First-principles data

Calculations on germanium in P43212 with DFT (r2SCAN) yield a highest infrared-active longitudinal optical mode frequency of 274 1/cm. In the lab, Ge (diamond, Fd-3m) shows a zone-centre LO phonon of 299 cm⁻¹ (298 K, bulk reference value, Raman). With r2SCAN+U and HSE06, we obtain for CuZnCoF6 in C2/c a highest infrared-active longitudinal optical mode frequency of 542 1/cm. With r2SCAN and r2SCAN+rVV10, we obtain for zinc aluminum telluride in P-42m a highest infrared-active longitudinal optical mode frequency of 374 1/cm. Calculations on ScInS3 in P21/m with r2SCAN and r2SCAN+rVV10 yield a highest infrared-active longitudinal optical mode frequency of 416 1/cm.